r2SCAN on r2SCAN+rVV10 geometries run on a free-standing (101) film of 6 cation layers cut from tetragonal (P42/nmc) Hf0.5Zr0.5O2, indexed on a 3.6 × 3.6 × 5.2 Å cell, Hf and Zr in alternate planes, with 2 H2O taken up on each face, doped with 2 Y for Hf and 1 O vacancy per 45 Å² cell, dopants in the outermost cation layer at the face with the higher vacuum level before doping (remark: not checked against measurements) finished: dissolution energy of bixbyite Y2O3 with displaced host cations forming monoclinic HfO2 = -0.668 eV per Y
PBEsol on r2SCAN+rVV10 geometries run on freestanding ZrO2 membrane with (010) faces and 6 cation layers, derived from the polar oIII polymorph (Pca2_1), polar axis c, 2×1 cell, bare, doped with 2 Y for Zr and 1 O vacancy per 54 Å² cell, dopants in the middle layers (remark: not checked against measurements; the doped film is only metastable; includes a rearrangement of a face) finished: dissolution energy of bixbyite Y2O3 with displaced host cations forming monoclinic ZrO2 = -0.201 eV per Y, absolute difference in vacuum-level step between the doped and undoped films = 0.09 eV
r2SCAN+rVV10 run on a free-standing (110) film of 6 cation layers cut from rutile (P42/mnm) TiO2, 2×1 cell, bare, doped with 1 Y for Ti and 1 interstitial H per 38 Å² cell, dopants in the outermost cation layer (remark: not checked against measurements) finished: solution energy (taking up bixbyite Y2O3 and H2O and giving off rutile TiO2) = 0.082 eV per Y, change in the vacuum level difference across the slab relative to the undoped slab (surface closer to the dopants minus surface farther away) = -1.24 eV
r2SCAN on r2SCAN+rVV10 geometries run on a free-standing (111) film of 6 cation layers cut from polar orthorhombic (Pca21) HfO2, polar axis c, with 1 × (OH⁻ added on the positive face and H⁺ added on the negative face), doped with 2 Y for Hf and 1 O vacancy per 45 Å² cell, dopants in the middle layers (remark: not checked against measurements) finished: dissolution energy of bixbyite Y2O3 with displaced host cations forming monoclinic HfO2 = 0.363 eV per Y